Simulation summary

InGaZnO4 (amorphous, low density, 4.75 g/cm³), O atom (bonded to 1 In, 1 Ga and 1 Zn; 3.28 Å from the defect) at interstitial H (charge -1; as H on metal; nearest metals In at 1.7 Å, In at 3.0 Å, Ga at 3.2 Å, In at 3.3 Å and Zn at 3.6 Å)
functional: r²SCAN
remark: not checked against measurements; a learned potential made the glass; usually not the lowest form at this charge; without the cell's charged background, about 0.2 eV higher per unit of positive charge; with the core hole its sign may differ
initial-state O 1s core-level binding energy shift relative to the O average in the defect-free film: 0.00 eV
initial-state oxygen 1s core-electron binding energy minus that of the same atom without the defect: -0.39 eV